Simulation summary

compound, space group, theory, remark, CBM effective mass [mₑ]
Mg4Ga2BiSbN8, Pm, HSE06, -, 0.20
MgHgCd6S4Se4, Pm, r2SCAN, -, 0.12
Mg2HfGeO6, R3, SCAN, -, 0.49
CdMg3ZnO5, P1, r2SCAN, -, 0.31
Rb2KCoH6, Fm-3m, r2SCAN+rVV10, -, 0.81
zirconium sulfide (ZrS2), R-3m, HISS, -, 0.59
Mg2HgZnSe2S2, C2, HSE06, -, 0.18
Zr3Pd3GeSi2, Imm2, r2SCAN, doubtful, 0.72